Calculated properties

Task: estimate the PBE0-D3(BJ)/SMD//B3LYP-D4 result for the aqueous cleavage of the Si-Si bond of SiF3-SiH2OH (a cluster model of silicon) by HF (3 further explicit waters, etchant at 1 mol/L, associative path) (remark: this method missed its lab check).
Answer: Gibbs energy barrier at 25 °C (largest rise from the reactants or any minimum reached first, even off the path) 99.8 kJ/mol and log10 of the Eyring rate per bond in s⁻¹ (25 °C, 1 mol/L of etchant) -4.7

Q: What does r²SCAN-D4/SMD//B3LYP-D4 give for Si-Br bond cleavage in Si(SiH₃)₃-Br (cluster model of halogen-etched Si) by aqueous OH⁻ (3 further explicit waters, etchant at 1 mol/L, direct path with no adduct) (remark: this method missed its lab check; rough, as its top isn't a saddle)?
A: The Gibbs energy barrier at 25 °C (largest rise from the reactants or any minimum reached first) is 31.8 kJ/mol and the log10 of the Eyring rate per bond in s⁻¹ (25 °C, 1 mol/L of etchant) is 7.2.

Task: estimate the LC-ωPBE-D3(BJ)/SMD//B3LYP-D4 result for Ge–Ge bond rupture on OH⁻ attack in aqueous medium (germanium represented by the cluster Ge(GeH₃)(OH)F–GeH₃) (3 further explicit waters, etchant at 1 mol/L, associative path) (remark: this method missed its lab check; ωB97M-V's barriers for Ge and SiGe are far above those from measured etch rates).
Answer: Gibbs energy barrier at 25 °C (largest rise from the reactants or any minimum reached first) 85.1 kJ/mol and log10 of the Eyring rate per bond in s⁻¹ (25 °C, 1 mol/L of etchant) -2.1

Q: What does PBE0-D3(BJ)/SMD//B3LYP-D4 give for H₂O₂/F⁻ oxidation of the Si-Si bond in the silicon cluster model SiH(SiH₃)(OH)-SiH₃, in water (3 further explicit waters, etchant at 1 mol/L, its parts already together, multistep oxidation) (remark: this method missed its lab check)?
A: The Gibbs energy barrier at 25 °C (largest rise from the reactants or any minimum reached first) is 63.4 kJ/mol and the log10 of the Eyring rate per bond in s⁻¹ (25 °C, 1 mol/L of preassociated etchant) is 1.7.

Task: estimate the DLPNO-CCSD(T)/CBS//B3LYP-D4 plus ωB97M-V/SMD solvation result for Ge–Ge bond rupture on OH⁻ attack in aqueous medium (germanium represented by the cluster GeH₂(GeH₃)–GeH₃) (no further explicit waters, etchant at 1 mol/L, associative path) (remark: this method missed its lab check; with so few waters the barrier may be far off; ωB97M-V's barriers for Ge and SiGe are far above those from measured etch rates).
Answer: Gibbs energy barrier at 25 °C (largest rise from the reactants or any minimum reached first) 80.7 kJ/mol and log10 of the Eyring rate per bond in s⁻¹ (25 °C, 1 mol/L of etchant) -1.3

Task: estimate the r²SCAN-D4/SMD//B3LYP-D4 result for the cleavage of the Si–O bond by H₃PO₄ in water for the SiF₃-OGe(OH)₃ cluster model of oxidized SiGe (3 further explicit waters, etchant at 1 mol/L, an alternative to the lowest path found, associative path) (remark: this method missed its lab check).
Answer: Gibbs energy barrier at 25 °C (largest rise from the reactants or any minimum reached first) 52.2 kJ/mol

Task: estimate the r²SCAN-D4/SMD//B3LYP-D4 result for the breaking of the germanium–silicon bond of GeH₃-SiH₃, a cluster mimicking SiGe, by the F⁻ anion with the NH₄⁺ cation in water (3 further explicit waters, etchant at 1 mol/L, its parts already together, direct path with no adduct) (remark: this method missed its lab check; rough, as its top isn't a saddle; ωB97M-V's barriers for Ge and SiGe are far above those from measured etch rates).
Answer: Gibbs energy barrier at 25 °C (largest rise from the reactants or any minimum reached first) 170.0 kJ/mol and log10 of the Eyring rate per bond in s⁻¹ (25 °C, 1 mol/L of preassociated etchant) -17.0

Q: What does ωB97M-V/SMD//B3LYP-D4 give for the aqueous oxidation of the Si-As bond of SiH2(OH)-AsH2 (a cluster model of arsenic-doped silicon) by H2O2 with HF (3 further explicit waters, etchant at 1 mol/L, its parts already together, an alternative to the lowest path found, multistep oxidation) (remark: this method missed its lab check)?
A: The Gibbs energy barrier at 25 °C (largest rise from the reactants or any minimum reached first) is 88.3 kJ/mol.

Q: What does ωB97M-V/C-PCM//B3LYP-D4 give for the aqueous-phase Ge–Ge cleavage reaction of GeH₂(GeH₃)-GeH₃ (a cluster model for Ge) with F⁻ (no further explicit waters, etchant at 1 mol/L, direct path with no adduct) (remark: this method missed its lab check; rough, as its top isn't a saddle; with so few waters the barrier may be far off; ωB97M-V's barriers for Ge and SiGe are far above those from measured etch rates)?
A: The Gibbs energy barrier at 25 °C (largest rise from the reactants or any minimum reached first) is 61.6 kJ/mol and the log10 of the Eyring rate per bond in s⁻¹ (25 °C, 1 mol/L of etchant) is 2.0.

Task: estimate the PBE0-D3(BJ)/SMD//B3LYP-D4 result for the aqueous cleavage of the Ti-N bond of Ti(OOH)(OH)2-NHTi(OH)3 (a cluster model of titanium nitride in peroxide) by HF (3 further explicit waters, etchant at 1 mol/L, a path on which the metal first binds the new group) (remark: this method missed its lab check; the metal has fewer neighbors than in many solids, so may react far more easily than its film; the metal may hold too few waters; ωB97M-V's barriers on metals are below measured ones; forms with a further bridge, which can be much lower, were left out).
Answer: Gibbs energy barrier at 25 °C (largest rise from the reactants or any minimum reached first) 22.2 kJ/mol and log10 of the Eyring rate per bond in s⁻¹ (25 °C, 1 mol/L of etchant) 8.9

Q: What does r²SCAN-D4/SMD//B3LYP-D4 give for Cd–S bond cleavage in Cd(OH)(H₂O)₂-SH (a cluster model of CdS) by H₃PO₄ in aqueous solution (3 further explicit waters, etchant at 1 mol/L, an alternative to the lowest path found, a path on which the metal first binds the new group) (remark: this method missed its lab check; the metal has fewer neighbors than in many solids, so may react far more easily than its film; the metal may hold too few waters; ωB97M-V's barriers on metals are below measured ones)?
A: The Gibbs energy barrier at 25 °C (largest rise from the reactants or any minimum reached first) is 56.2 kJ/mol.

Q: What does ωB97M-V/SMD//B3LYP-D4 give for HCl-induced In–O bond scission in In(OH)₂(H₂O)-OSi(OH)₃ (a cluster representing indium silicate) in water (3 further explicit waters, etchant at 1 mol/L, its parts already together, a path on which the metal first binds the new group) (remark: this method missed its lab check; the metal has fewer neighbors than in many solids, so may react far more easily than its film; the metal may hold too few waters; ωB97M-V's barriers on metals are below measured ones; forms with a further bridge, which can be much lower, were left out)?
A: The Gibbs energy barrier at 25 °C (largest rise from the reactants or any minimum reached first) is 31.5 kJ/mol and the log10 of the Eyring rate per bond in s⁻¹ (25 °C, 1 mol/L of preassociated etchant) is 7.3.

Task: estimate the DLPNO-CCSD(T)/CBS//B3LYP-D4 plus ωB97M-V/SMD solvation result for Si–O bond cleavage by aqueous F⁻ in the low-k organosilicate cluster model Si(CH₃)(OH)₂-OSiH₃ (no further explicit waters, etchant at 1 mol/L, associative path) (remark: this method missed its lab check; with so few waters the barrier may be far off).
Answer: Gibbs energy barrier at 25 °C (largest rise from the reactants or any minimum reached first) 31.3 kJ/mol and log10 of the Eyring rate per bond in s⁻¹ (25 °C, 1 mol/L of etchant) 7.3

Q: What does DLPNO-CCSD(T)/CBS//B3LYP-D4 plus ωB97M-V/SMD solvation give for the aqueous cleavage of the Si-N bond of Si(NH2)2(OH)-NHSiH3 (a cluster model of silicon nitride) by F⁻ (no further explicit waters, etchant at 1 mol/L, associative path) (remark: this method missed its lab check; with so few waters the barrier may be far off; ωB97M-V's Si-N barriers are far below those from measured etch rates)?
A: The Gibbs energy barrier at 25 °C (largest rise from the reactants or any minimum reached first) is 71.7 kJ/mol and the log10 of the Eyring rate per bond in s⁻¹ (25 °C, 1 mol/L of etchant) is 0.2.

Q: What does ωB97M-V/SMD//B3LYP-D4 give for the aqueous cleavage of the Si-N bond of the silicon oxynitride cluster model Si(OSiH₃)(NH₂)₂-NHSiH₃ by HF with H₃PO₄ (3 further explicit waters, etchant at 1 mol/L, its parts already together, associative path) (remark: this method missed its lab check; probably overstates the barrier, as another protonated group would leave first; another of the molecules may react from a side branch more easily; ωB97M-V's Si-N barriers are far below those from measured etch rates)?
A: The Gibbs energy barrier at 25 °C (largest rise from the reactants or any minimum reached first, even off the path) is 81.1 kJ/mol and the log10 of the Eyring rate per bond in s⁻¹ (25 °C, 1 mol/L of preassociated etchant) is -1.4.

Q: What does r²SCAN-D4/SMD//B3LYP-D4 give for the ZrF₃-NHZr(OH)₃ + H₃O⁺ acid hydrolysis reaction (aq, Zr–N cleavage, cluster model of oxidized Zr nitride surface) (3 further explicit waters, etchant at 1 mol/L, hydrolysis) (remark: this method missed its lab check; the metal has fewer neighbors than in many solids, so may react far more easily than its film; the metal may hold too few waters; ωB97M-V's barriers on metals are below measured ones; forms with a further bridge, which can be much lower, were left out)?
A: The Gibbs energy barrier at 25 °C (largest rise from the reactants or any minimum reached first) is 60.1 kJ/mol and the log10 of the Eyring rate per bond in s⁻¹ (25 °C, 1 mol/L of etchant) is 2.3.